| Compound | Space group | Theory | Bulk modulus [GPa] |
|---|---|---|---|
| Au2ZnAl | Fm-3m | r2SCAN | 138 |
| Tl2Pt5S6 | P2_1/c | r2SCAN | 73 |
| Zr2NbGe2 | P4/mbm | r²SCAN+rVV10 | 154 |
| PbMgCdO4 | Imma | r²SCAN+rVV10 | 129 |
| Sb2TeSe2 | R-3m | r²SCAN+D4 | 31 |
| Ba15Hf16GeO48 | R3m | PBEsol | 162 |
| ZrNbW | Imma | r2SCAN | 181 |
| ordered HgSe0.2S0.8 | R3m | r2SCAN | 56 |